DFT results

Calculations on the reaction PH3 → PH2* + H* (with the H going to the surface's O, opening one of the surface's Si-O bonds) on methylated amorphous SiO2 (a model of SiOCH), with 2.8 Si-CH3 and 1.4 OH per nm² (1.45 nm² cell, gas at 10 Pa) with transition-state theory on rev-vdW-DF2//r²SCAN+rVV10 (remark: this method missed its lab check on sticking probabilities; a lower path may exist; one patch of a glass that a learned potential made; the slab may have a lower form; with estimated vibrations) yield a log10[k(250 °C)/s⁻¹] for the adsorbed precursor state reacting of -15.4.
Calculations on the reaction [CH3O3S]* + Hf(NMe2)4 → NMe2* + [CH3O3S]Hf(NMe2)3 (Hf(NMe2)4 = tetrakis(dimethylamido)hafnium) at a full inhibitor layer of methanesulfonic acid (bound by MeSO3H + NH2* → CH3SO3* + NH3; 3.4 per nm²) on amorphous Si3N4 with 4.3 NH2 and 4.3 NH per nm² (1.16 nm² cell, gas at 10 Pa) with transition-state theory on optB88-vdW//r²SCAN+rVV10 (remark: not checked against measurements; a higher saddle may lie on the way; an unconfirmed saddle; its edge-sharing tetrahedra may be unusually reactive; one patch of a glass that a learned potential made; the slab has a lower form; with estimated vibrations) yield a log10[k(250 °C)/s⁻¹] for the adsorbed precursor state reacting of -22.7.
With transition-state theory on ωB97M-V//r²SCAN+rVV10, we obtain for the reaction O-[C3H9Si]* + MoO2Cl2 → O-MoO2Cl* + [C3H9Si]Cl at a full inhibitor layer of chlorotrimethylsilane (bound by SiMe3Cl + H* → SiC3H9* + HCl; 2.7 per nm²), less one molecule per cell, on OH-terminated amorphous Al2O3 (7.2 OH nm⁻²) (1.11 nm² supercell, gas pressure 10 Pa) (remark: not checked against measurements; one patch of a glass that a learned potential made; the slab has a lower form; with estimated vibrations) a log10[k(400 °C)/s⁻¹] for the adsorbed precursor state reacting of 1.0.
With transition-state theory on HSE06-D3(BJ)//r²SCAN+rVV10, we obtain for the reaction O-H* + Hf(NEtMe)4 → O-Hf(NEtMe)3* + HNEtMe (Hf(NEtMe)4 = tetrakis(ethylmethylamido)hafnium) at a full inhibitor layer of aniline (bound by aniline + OH* → C6H6N* + H2O; 4.2 per nm²), less one molecule per cell, on OH-terminated amorphous HfO2 (6.7 OH nm⁻²) (1.19 nm² supercell, gas pressure 10 Pa) (remark: not checked against measurements; a surface atom is drawn up, over an unknown barrier; an unconfirmed saddle; crowded by its periodic images; one patch of a glass that a learned potential made; with estimated vibrations) a log10[k(250 °C)/s⁻¹] for the adsorbed precursor state reacting of -0.1.
Calculations on the reaction Ru(tmm)(CO)3 → C7H5O3Ru* + H* (by C-H scission; Ru(tmm)(CO)3 = tricarbonyl(trimethylenemethane)ruthenium) at a full inhibitor layer of acetylacetone (enol) (bound by Hacac → C5H7O2* + ½ H2; 2.7 per nm²) on bare W(110) (1.48 nm² cell, gas at 10 Pa) with transition-state theory on rev-vdW-DF2//r²SCAN+rVV10 (remark: not checked against measurements; from a constrained structure, not a true saddle; the top may be a constrained point on the way into the layer; with estimated vibrations) yield a log10[k(250 °C)/s⁻¹] for the adsorbed precursor state reacting of -14.9.